DFT results

- LaYTa2O8 (space group P2), neutral yttrium-on-tantalum antisite defect (Y_Ta) (site 2 of 2), 24-atom supercell: DFT-PBEsol mean radial displacement of the defect's first coordination shell (positive outward) 0.196 Å, largest displacement magnitude among host-lattice atoms 0.315 Å
- CsOs2O6 (space group I4_1/amd), neutral oxygen-site vacancy (V_O), 36-atom supercell: DFT-r2SCAN mean radial displacement of the defect's first coordination shell (positive outward) 0.210 Å, largest displacement magnitude among host-lattice atoms 0.248 Å
- Nb2W2Mo (space group I4/mmm), neutral tungsten-on-molybdenum antisite defect (W_Mo), 25-atom supercell: DFT-r2SCAN mean radial displacement of the defect's first coordination shell (positive outward) 0.006 Å, largest displacement magnitude among host-lattice atoms 0.006 Å
- Mg2CdPI2Cl (space group P4/mmm), neutral phosphorus-on-iodine antisite defect (P_I), 28-atom supercell: DFT-PBE mean radial displacement of the defect's first coordination shell (positive outward) -0.304 Å, largest displacement magnitude among host-lattice atoms 0.315 Å